DFT results

At the r2SCAN+U level, Cs2MnF5 (space group P4/mmm) shows a magnetic moment of 0.00 μB per atom.

According to r2SCAN+U+rVV10, ZnCoCl$_{4}$ (space group C222$_{1}$) has a magnetic moment of 0.00 μB per atom.

At the r2SCAN level, Hf$_{2}$MoCo (space group Fm$\bar{3}$m) shows a magnetic moment of 0.00 μB per atom.

At the r2SCAN level, EuB$_{2}$S$_{4}$ (space group P2$_{1}$/c) shows a magnetic moment of 1.00 μB per atom.

According to r2SCAN, YMn₄Al₈ (space group I4/mmm) has a magnetic moment of 0.00 μB per atom.

At the r2SCAN level, Sr$_{2}$PtAlO$_{6}$ (space group P$\bar{1}$) shows a magnetic moment of 0.00 μB per atom.

According to r2SCAN, Sc$_{5}$ZrZn$_{6}$ (space group Cmmm) has a magnetic moment of 0.11 μB per atom.

At the r2SCAN level, Hf$_{6}$Fe$_{16}$Si$_{7}$ (space group Fm$\bar{3}$m) shows a magnetic moment of 0.00 μB per atom.

At the r2SCAN+U level, NiPdPt$_{2}$O$_{6}$ (space group Cmmm) shows a magnetic moment of 0.00 μB per atom.

According to r2SCAN+U, GeVO$_{4}$ (space group I$\bar{4}$) has a magnetic moment of 0.17 μB per atom.

According to r2SCAN, Ba8Ca (space group I4/mmm) has a magnetic moment of 0.02 μB per atom.

At the r2SCAN level, TiV$_{3}$Fe$_{4}$ (space group P4/mmm) shows a magnetic moment of 0.36 μB per atom.

According to r2SCAN, Fe5RuAl6 (space group P2/m) has a magnetic moment of 0.00 μB per atom.

According to r2SCAN+U, CoPa$_{4}$O$_{10}$ (space group I4/m) has a magnetic moment of 0.07 μB per atom.

According to r2SCAN+U, FeP$_{2}$O$_{7}$ (space group Cc) has a magnetic moment of 0.00 μB per atom.

At the r2SCAN level, CaCrH5 (space group Pnma) shows a magnetic moment of 0.00 μB per atom.